Computed values

Within r²SCAN, indium metal (In) [I4/mmm] (bct, (011)[100] shear, other stress components relaxed) (remark: in r2SCAN the structure is unstable, or nearly so, even before it's strained) is found to have a smallest indium–indium separation at maximum stress between atoms that were neighbours at zero strain of 3.19 Å and a largest separation of initially neighboring indium atoms at the highest stress reached of 3.57 Å.